A neutral As vacancy in luzonite Ga3AlAs4 in P-43m (As-rich) was studied in r2SCAN, where its formation enthalpy equals 4.05 eV.